We ran r2SCAN meta-GGA on VW5Ir6 (Immm) (remark: metallic, and in good metals electrons carry most of the heat) and found that its ratio of bulk to shear moduli (K/G) is 1.80, its longitudinal speed of sound is 5.51 km/s, its transverse elastic wave velocity v_t is 3.12 km/s, its average elastic wave velocity v_m is 3.47 km/s, its θ_Debye is 421 K and its glass limit of κ_lat is 1.1 W/(m·K).

When C13H14BrCuN3O6 (P-1, #2) is calculated with r2SCAN+rVV10, the formation energy per atom is -0.27 eV atom⁻¹.

When C4 Co1 Sc3 (Immm, #71) is calculated with r2SCAN meta-GGA, the fractional change in magnetic moment per fractional change in volume is 10.3 and the hydrostatic bulk modulus is 182 GPa.

We ran r2SCAN meta-GGA on CoRhAs6 (C2/m) and found that its DOS at E_F is 0.005 per eV per atom.